Calculated properties

Tl (thallium) (P6$_3$/mmc, hexagonal), neutral oxygen at an interstitial site, -1% biaxial (0001) strain, 36-atom supercell, elemental reference states by MACE-MPA-0 (machine-learned potential) → E$_f$ -1.4 eV
HfZrTiGeO$_8$ (I-4, tetragonal) by GGA-PBE → volume 11 Å³ per atom
Sn2GeSe6 (R-3), sheet, 2 layers by PBE+D3(BJ) → cleaving energy 0.4 J m⁻²
Zr$_4$CuHg (P4/mmm, tetragonal), (101) surface, 9.3 Å slab by GGA-PBE → average nearest-neighbor distance 2.932 Å, slab thickness between the outermost nuclei 7.972 Å, shortest interatomic distance d$_{min}$ 2.848 Å
CaCl$_2$ (calcium chloride) (R-3m, rhombohedral), two-dimensional structure, 5-layer by HSE06@PBE → ionization energy 8.8 eV
KBa$_3$ (P6$_3$/mmc, hexagonal) by PET-MAD-S 1.6 (machine-learned potential) → volume 68 Å³ per atom
ordered Mg$_{0.5}$Cd$_{0.5}$O (P4/mmm, tetragonal) by MACE-MPA-0 (machine-learned potential) → bulk modulus B 137 GPa
K$_2$NaAlAs$_2$ (Ibam, orthorhombic) by PET-OMat-S (machine-learned potential) → formation energy -0.6 eV/atom